Formula  Space group  System  Functional  Remark  E_b(solute–vacancy), with E_b > 0 for attraction [eV]
MoSi2  I4/mmm  Bi migration by the vacancy mechanism, on Si's site, paired with a vacancy of Si  r2SCAN  not checked against measurements; may not be converged with the cell's size  1.27
Ni3Si  Pm-3m, no. 221  vacancy-assisted Co migration, on Ni's site, paired with a vacancy of Ni  PBEsol on r2SCAN geometries  not checked against measurements  0.03
NbB2  P6/mmm, no. 191  vacancy-assisted Ti migration, on Nb's site, paired with a vacancy of Nb  PBEsol on r2SCAN geometries  not checked against measurements  0.00
AlRh  Pm-3m, no. 221  vacancy-assisted Ru migration, on Rh's site, paired with a vacancy of Rh  RPBE on r2SCAN geometries  not checked against measurements  -0.06
MoN  Pnma, no. 62  vacancy-assisted K migration, on Mo's site, paired with a vacancy of Mo, axes b < c < a  RPBE on r2SCAN geometries  not checked against measurements; the perfect host can distort, which makes this less sure; a structure wasn't relaxed in its final electronic state  0.87
ScAl3  Pm-3m, no. 221  vacancy-assisted Cd migration, on Al's site, paired with a vacancy of Al  optB86b-vdW on r2SCAN geometries  not checked against measurements  0.01
Ni2Si  Pnma  Sb migration by the vacancy mechanism, starting from Sb on Ni's site and a vacancy of Ni, whose lowest pair has Sb moved to Si's site, axes b < a < c  r2SCAN  not checked against measurements; the host rearranges differently round the pair and the lone vacancy  0.79
NbC  Fm-3m, no. 225  vacancy-assisted Cd migration, on C's site, paired with a vacancy of C  optB86b-vdW on r2SCAN geometries  not checked against measurements  0.00
Ti2CN  I41/amd, no. 141  vacancy-mediated Pd diffusion on the Ti sublattice, an ordered alloy  PBEsol on r2SCAN geometries  not checked against measurements  0.25
MoP  P-6m2, no. 187  vacancy-assisted Ag migration, on Mo's site, paired with a vacancy of Mo  r2SCAN  not checked against measurements; a structure wasn't relaxed in its final electronic state  0.27
Al3Ru2  I4/mmm, no. 139  vacancy-assisted In migration, on Ru's site, paired with a vacancy of Ru  RPBE on r2SCAN geometries  not checked against measurements  0.33
AlMo3  Pm-3n, no. 223  vacancy-assisted Os migration, on Mo's site, paired with a vacancy of Mo  RPBE on r2SCAN geometries  not checked against measurements  0.33
TiRu  Pm-3m, no. 221  vacancy-assisted Cr migration, on Ti's site, paired with a vacancy of Ti  optB86b-vdW on r2SCAN geometries  not checked against measurements  0.05
AlOs  Pm-3m, no. 221  vacancy-assisted Y migration, on Al's site, paired with a vacancy of Al  PBEsol on r2SCAN geometries  not checked against measurements; in the lowest pair an atom of Os has filled the Al vacancy and left its own site empty  0.68
AlTa2C  P63/mmc, no. 194  vacancy-assisted Au migration, on Al's site, paired with a vacancy of Al  optB86b-vdW on r2SCAN geometries  not checked against measurements  -0.10
TiSi2  Cmcm, no. 63  vacancy-assisted K migration, on Si's site, paired with a vacancy of Si, axes a < c < b  r2SCAN  not checked against measurements  1.71
CoSi2  Fm-3m, no. 225  vacancy-assisted Bi migration, on Si's site, paired with a vacancy of Si  optB86b-vdW on r2SCAN geometries  not checked against measurements; the host rearranges differently round the pair and the lone vacancy  1.32
TaB2  P6/mmm  Mo migration by the vacancy mechanism, on Ta's site, paired with a vacancy of Ta  RPBE on r2SCAN geometries  not checked against measurements  0.02
TiB2  P6/mmm, no. 191  vacancy-assisted Fe migration, on Ti's site, paired with a vacancy of Ti  RPBE on r2SCAN geometries  not checked against measurements; may not be converged with the cell's size  0.08
TiC  Fm-3m, no. 225  vacancy-assisted Ge migration, on C's site, paired with a vacancy of C  optB86b-vdW on r2SCAN geometries  not checked against measurements  0.10
Al2Pt  Fm-3m, no. 225  vacancy-assisted Mo migration, on Al's site, paired with a vacancy of Al  r2SCAN  not checked against measurements  0.16
RuSi  Pm-3m, no. 221  vacancy-assisted Be migration, on Si's site, paired with a vacancy of Si  r2SCAN  not checked against measurements; may not be converged with the cell's size  -0.32
Al2Cu  I4/mcm, no. 140  vacancy-assisted vanadium migration, on Al's site, paired with a vacancy of Al  optB86b-vdW on r2SCAN geometries  not checked against measurements  0.54
TaN  P-6m2, no. 187  vacancy-assisted Os migration, on N's site, paired with a vacancy of N  optB86b-vdW on r2SCAN geometries  not checked against measurements; may not be converged with the cell's size  2.38